Simulation summary

Within r2SCAN, an In atom (bonded to 6 O; 3.66 Å from the defect) at an O vacancy holding one H (charge +1; as H on metal; the missing O was bonded to 2 Ga and 1 Zn; nearest metals Zn at 2.2 Å, Ga at 2.2 Å, Ga at 2.4 Å, Zn at 2.8 Å and Ga at 3.2 Å) in InGaZnO₄ in the amorphous phase (remark: not checked against measurements; a learned potential made the glass; without the cell's charged background, about 0.2 eV higher per unit of positive charge; with the core hole its sign may differ) is found to have an initial-state ΔBE(In 1s) vs. the In mean in the defect-free film of -0.23 eV and an In 1s binding energy shift without final-state effects, relative to the same atom in the absence of the defect of -0.05 eV.